| formula | space group | functional | strongest Raman line [cm-1] | strongest Raman line percent of area | strongest Raman line efficiency [×10⁻⁹ per cm per sr] | total Raman efficiency [×10⁻⁹ per cm per sr] | mean electronic permittivity |
|---|---|---|---|---|---|---|---|
| Be1 Hg1 Te2 | No. 122 | r2SCAN+rVV10 and r2SCAN | 131 | 56 | 6500 | 12000 | 9.46 |